First-principles data

1. gaseous Ru(O2CH)⁻, quintet, anion of: (formato)ruthenium: PBE0-D3(BJ)//ωB97X-D3(BJ) (remark: the triplet is spin-contaminated, so the true gap may differ much) electronic energy of the S = 1 state relative to the S = 2 state 0.38 eV
2. Al2O3 film on the Al0.25Ga0.75N(0001) substrate, Al atom (bonded to 1 O at 1.81 Å and 3 N at 1.89 to 1.91 Å; 0.8 Å into the Al0.25Ga0.75N from the interface at the Ga face (0001) of Al0.25Ga0.75N) in a stack: HSE (remark: one small model of the interface; the glass has partly ordered) Al IAO charge (ground state) 1.15 e
3. bare NiAl(110), reacted SOCl2 (split into OS (on Al and Ni) and 2 × Cl (on Al and Ni)), coverage 1.08 per nm²: r2SCAN on r2SCAN+rVV10 geometries (remark: other products may be lower) post-adsorption work function φ 5.08 eV
4. inward diffusion of F at the Al/Ir-terminated IrAl(110) surface, 2.0 F atoms/nm², from its most stable site up to 2.15 Å deep to that 2.15 to 4.3 Å deep: rev-vdW-DF2 (remark: not checked against measurements; a whole plane shifted sideways, so it may depend on the slab's size) ZPE-uncorrected overall barrier 0.73 eV, change in the energy barrier on including zero-point energy 0 eV, pre-exponential factor at 300 °C 4.1e+12 s⁻¹
5. clean molybdenum (110) surface, ordered monolayer of the phosphonic acid C12H11O3P (R-PO(OH)2 → RPO3H* + ½ H2, R = biphenyl-4-yl), molecular coverage 4.09 nm⁻², 2 per periodic cell: rev-vdW-DF2 (remark: this kind of calculation missed its lab check) z_max(molecules) − z_max(uncoated surface), excluding H atoms 11.5 angstrom
6. orthorhombic (Pca2_1) ZrO2(111) ferroelectric capacitor with Ti(0001) electrodes at zero bias, 6 cation planes thick, hcp Ti strained to fit the film, single domain, polarization counted from cubic fluorite, planes counted from the interface that the polarization points away from: r2SCAN+rVV10 (remark: not checked against measurements; the electrode is strained by up to 7.4%; an electrode reconstructed; an interface reacted) cation ⟨q_Bader⟩ in cation layer 1 2.40 e, cation ⟨q_Bader⟩ in cation layer 2 2.67 e, cation ⟨q_Bader⟩ in cation layer 3 2.68 e, cation ⟨q_Bader⟩ in cation layer 4 2.68 e, cation ⟨q_Bader⟩ in cation layer 5 2.67 e, cation ⟨q_Bader⟩ in cation layer 6 2.05 e
7. gaseous MoCl2(CO)⁻, quartet, anion of: carbonyldichloromolybdenum: ωB97X-D3(BJ) net Hirshfeld charge on the Mo atom 0.21 e, charge on each chlorine atom by Hirshfeld partitioning -0.42 e, Hirshfeld partial charge on the carbonyl (CO) ligand -0.38 e, Mo Hirshfeld spin population 2.55, Hirshfeld spin density on each chlorine atom 0.13, carbonyl ligand Hirshfeld spin population 0.20
8. Ir (Fm-3m), in compression along [100], other stresses relaxed: r²SCAN (remark: past the first instability in r2SCAN) minimum Ir–Ir distance at maximum stress among atoms that are neighbors in the unstrained crystal 2.63 angstrom, max. Ir-Ir interatomic distance at max. stress (zero-strain neighbor list) 2.89 angstrom
9. polar orthorhombic (Pca21) Hf0.5Zr0.5O2 with Y on 12.5% of the cation sites and W on 6.25% of the cation sites, stress-free, one quasi-random Hf13Zr13Y4W2O64 cell: GGA-PBEsol (remark: not checked against measurements) lattice parameter a 5.274 angstrom, b-axis lattice parameter 5.064 angstrom, cell parameter c 5.086 angstrom
10. α-cristobalite SiO2(101) surface with 4.9 single silanol groups per nm², surface O atom (bonded to Si, and to La of the adsorbate; level with the adsorbate-free surface's top heavy atom) beside the adsorbed product of the step La-O-H* + HfCl4 → La-O-HfCl3* + HCl (earlier: LaCp3 binds at O-H and loses Cp as CpH, then H2O replaces the grafted group's Cp with OH, releasing CpH (twice)), surface coverage 0.61 nm⁻²: r2SCAN on r2SCAN+rVV10 geometries (remark: the product may have lower forms) O Bader charge (ground state) -1.52 e, Q_Bader of O (final state, incl. core-hole charge) -0.85 e
11. non-crystalline In–Ga–Zn oxide with [In]:[Ga]:[Zn] = 1:1:2, In atom (neighbours O at 2.06, 2.10, 2.11, 2.17 and 2.17 Å; nearest metal Zn at 3.07 Å; 4.1 Å from the defect) at an O vacancy (charge +1; the missing O was bonded to 3 In and 1 Zn; nearest metals In at 2.0 Å, Zn at 2.0 Å, In at 2.4 Å, In at 2.8 Å and Zn at 3.7 Å): r²SCAN (remark: not checked against measurements; a learned potential made the glass; this method's Ga and In couplings were 30 to 70% too small in two measured radicals; the isotropic part lacks core polarization; this form is never the stable one in HSE06) isotropic ¹¹⁵In HFCC 170 MHz, weakest principal hyperfine coupling to the indium-115 nucleus 166 MHz, ¹¹⁵In HFCC (intermediate-magnitude principal component) 167 MHz, A_max(¹¹⁵In) (hyperfine principal value of largest magnitude) 177 MHz
12. one Pd atom on free-standing monolayer 1H-MoS2 with two neighbouring empty S columns, where it lands: r2SCAN+rVV10 (remark: this method missed its lab check) vertical distance from the sheet midplane 1.99 angstrom
13. O vacancy near an interface of the HfO2/SiO2/Si(110) stack, 1.9 Å into the amorphous SiO2 from interface 1, the upper (110) face of Si against SiO2, total charge 0, reaction: Si-Si + H2 → Si-H + H-Si: r2SCAN + transition-state theory with a kT/h prefactor (remark: one path at one site in one model; not checked against measurements) common logarithm of the forward rate coefficient in s⁻¹, with zero-point correction, at 125 °C -7.9, common logarithm of the forward rate coefficient in s⁻¹, with zero-point correction, at 400 °C 0.9, log10 of the ZPE-corrected reverse rate constant in s⁻¹ at 125 °C -13.5, log10 of the ZPE-corrected reverse rate constant in s⁻¹ at 400 °C -2.5
14. Cl in place of one Al atom 5.8 Å below the Al-terminated RuAl(100) surface: RPBE on rescaled rev-vdW-DF2 geometries (remark: the same calculation in rev-vdW-DF2 missed its lab check on pure metals) E_sub (Cl from HCl(g) − ½H2(g), Al to Al(s)) 5.43 eV
15. 4H-SiC (P63mc), O on C's site next to P on Si's site, in its lowest form at each charge: HSE (remark: not checked against measurements) lowest principal elastic dipole moment at charge +1 and E_F = E_v (positive sign: defect expands the lattice) -9.9 eV, intermediate principal value of the elastic dipole tensor (positive = expansive) for charge state +1, Fermi level at the VBM -4.3 eV, largest principal value of the elastic dipole tensor in charge state +1 with the Fermi level at the VBM (positive for lattice expansion) 16.7 eV
16. beta-Si3N4 (P63/m), vacancy on N's site, 6h N site, charge +1, no free-carrier scattering, 1e20 defects/cm³, averaged over directions: HSE06 (partly with r2SCAN force constants) + T-matrix and Boltzmann transport (remark: the same calculation in r2SCAN missed its lab check on dopants that give free carriers; the defect's scattering is probably a little low; this method makes the pure crystal's conductivity far too high; a lower structure may have been missed; this charge state may not be the stable one) k_L (T = 200 K) 111 W/m-K, k_L (T = 400 K) 67.6 W/m-K, k_L (T = 600 K) 49.3 W/m-K
17. gallium mononitride (GaN), V_Ga, charge 0, spin 3/2, about C3v symmetry, nucleus: Ga with 4 N at 1.91 to 1.97 Å, 1.91 Å from the atom with the most spin, mean of 3 alike: HSE (remark: the isotropic part lacks core polarization) smallest-magnitude principal value of the ⁶⁹Ga hyperfine tensor -26.6 MHz, intermediate-magnitude principal value of the ⁶⁹Ga hyperfine tensor -27.4 MHz, ⁶⁹Ga principal hyperfine coupling constant (largest in magnitude) -28.0 MHz
18. elementary step Si3H8(ads) + Cl(ads) → SiH3SiH2SiH2(ads) + HCl(ads) on the Si-terminated (10-12) surface of NbSi2: harmonic transition-state theory on RPBE//rev-vdW-DF2 (remark: a lower path, on which other bonds change too, may exist) common logarithm of the rate constant of the forward reaction in s⁻¹ per site, at 200 °C and unit coverages -4.7, common logarithm of the rate constant of the forward reaction in s⁻¹ per site, at 300 °C and unit coverages -1.3, common logarithm of the rate constant of the forward reaction in s⁻¹ per site, at 400 °C and unit coverages 1.1, log₁₀(k_−1/s⁻¹), reverse step, per site with θ = 1 for each reacting adsorbate, T = 300 °C 2.4
19. OsAl (No. 221), diffusion of interstitial F, in 1 bar HF + 1 bar H2, dilute limit assumed, compound phases excluded: PBEsol + harmonic transition-state theory on rescaled r2SCAN geometries and vibrations (remark: not checked against measurements) common logarithm of the permeability coefficient in atoms per metre per second at 100 °C -43.4, common logarithm of the permeability coefficient in atoms per metre per second at 400 °C -16.1, common logarithm of the permeability coefficient in atoms per metre per second at 800 °C -3.3
20. AlN(0001), with NH2 on three in four of the top Al atoms and NH3 on the rest, reaction N-H* + Mo(NtBu)2(NMe2)2 → N-Mo(NtBu)2(NMe2)* + HNMe2 (Mo(NtBu)2(NMe2)2 = bis(tert-butylimido)bis(dimethylamido)molybdenum), 1.00 nm² cell: r2SCAN+rVV10 (remark: the polar slab has an unscreened field) length of the new Mo-N bond in the product 2.00 angstrom
21. dissociation of adsorbed CH3C(CH2)NC(CH3)NCCH3 into adsorbed CH3CNC(CH3)NC(CH2)CH2 and an adsorbed H atom on Ni-terminated δ-Ni2Si(100) (axes b < a < c): harmonic transition-state theory on r2SCAN+rVV10//rev-vdW-DF2 (remark: the same calculation in rev-vdW-DF2 missed its lab check on barriers) 200 °C forward rate constant, log10(k/s⁻¹) 4.6, 300 °C forward rate constant, log10(k/s⁻¹) 6.1, 400 °C forward rate constant, log10(k/s⁻¹) 7.1, log₁₀(k_−1/s⁻¹), reverse step, per site with θ = 1 for each reacting adsorbate, T = 300 °C 7.8
22. gas-phase reaction CoCp(CO) + SiH3OH → CoH(OSiH3)Cp(CO), second reactant: a molecular model of a lone silanol, in its smallest model; surface modeled: silica: r2SCAN-D4//ωB97X-D3(BJ) (remark: not checked against measurements) ΔH‡ (298 K, triplet path, vs. separated reactants) 93.3 kJ/mol
23. magnesium substituted for titanium at the head-to-tail 90° (101) domain boundary in tetragonal PbTiO3, q = -2, defect site (0.5, 0.5, 0.5) in the nonpolar parent cell, 89 Å² of wall per defect: r2SCAN+rVV10 (remark: not checked against measurements; the periodic cell distorts the wall's potential step; uncorrected for its images' field, which can attract the wall) binding energy of the defect to the domain wall, positive for attraction 0.155 eV, absolute energy difference between the two domains 0.001 eV
24. wurtzite AlN with Lu on 16.7% of the cation sites, (0001) film at +2% biaxial strain, one quasi-random Al40Lu8N48 cell: DFT-LDA (remark: not checked against measurements) ε_11^S (static, ⊥ c) 9.23, κ_33 (static, fixed strain) 12.09
25. gaseous AsPhCl2, name: dichloro(phenyl)arsine: binary-encounter-Bethe (BEB) theory on Hartree-Fock orbitals with an ωB97M-V threshold (remark: not checked against measurements) total electron-impact ionization cross section at the peak 21.5 Å², electron energy at the peak of the ionisation cross section 72 eV
26. NbBr5 (Pnma): r2SCAN+rVV10//rev-vdW-DF2 (remark: not checked against measurements) harmonic-phonon reaction free energy for formation from solid Nb and Br2 gas (200 °C, 1 bar) -0.943 eV per atom, harmonic-phonon reaction free energy for formation from solid Nb and Br2 gas (300 °C, 1 bar) -0.881 eV per atom, harmonic-phonon reaction free energy for formation from solid Nb and Br2 gas (400 °C, 1 bar) -0.819 eV per atom
27. gas-phase reaction TeH(NHtBu) → TeH + NHtBu: ωB97M-V//PBE0-D3(BJ) (remark: not checked against measurements; spin-orbit coupling is treated only roughly) bond dissociation enthalpy at 298 K 189.2 kJ/mol, Δ_rG (298 K, 1 bar) 142 kJ/mol, Δ_rG (500 K, 1 bar) 109 kJ/mol, Δ_rG (700 K, 1 bar) 77 kJ/mol
28. bare Co(0001), Cl atom (bonded to Mo) of intact adsorbed MoCl5, coverage 1.19 per nm²: r2SCAN on r2SCAN+rVV10 geometries (remark: at best metastable, as a reacted form is lower; a charge-transfer final state, so the main line may lie higher) Q_Bader of Cl (final state, incl. core-hole charge) 0.01 e, Bader electrons gained by the adsorbate upon core-hole creation (overestimates the charge transfer) 0.86
29. polar orthorhombic (Pca21) ZrO2 with La on 6.25% of the cation sites and Nb on 6.25% of the cation sites, (001) film at +2% biaxial strain, one quasi-random Zr28La2Nb2O64 cell, single domain, axis 1 the long one and 3 along the polarization as counted from fluorite: r²SCAN (remark: not checked against measurements) 33 component of the piezoelectric stress tensor e -2.88 C/m², 31 component of the piezoelectric stress tensor e -5.15 C/m², 32 component of the piezoelectric stress tensor e -3.00 C/m², 15 component of the piezoelectric stress tensor e -0.79 C/m², 24 component of the piezoelectric stress tensor e 0.47 C/m²
30. initially bare monoclinic ZrO2(-111), after adsorbing 10.5 HBr per nm², 1.33 nm² cell: HSE06//r2SCAN+rVV10 (remark: a rebuilt layer, which a real surface needn't reach) E_VBM − E_vac for the upper half of the slab -8.10 eV, E_LUMO − E_vac for the upper half of the slab -4.43 eV
31. SiI3 adsorbed on the Cu (111) facet: rev-vdW-DF2 (remark: this method missed its lab check; some starts fell apart, so it may be short-lived) formation energy taking HI(g), SiH4(g) and H2(g) as reference states -3.72 eV
32. disilicon dinitride oxide (Si2N2O), O recoil, sinoite phase, lattice parameters c < b < a, knock-on atom bound to 2 Si, supercell of 200 atoms at 0 K, launched with 10.9 eV in the [-0.25 0.08 -1] direction, 75° from head-on toward a bonded neighbour, Si atom 4.8 Å ahead and 0.5 Å off the launch line, single run: r2SCAN molecular dynamics recoil atom kinetic energy after 28.46 fs 0.80 eV, recoil atom kinetic energy after 43.97 fs 0.49 eV, recoil atom kinetic energy after 61.51 fs 0.22 eV, recoil atom kinetic energy after 93.09 fs 0.20 eV, recoil atom kinetic energy after 138.7 fs 0.08 eV, recoil atom kinetic energy after 208.87 fs 0.16 eV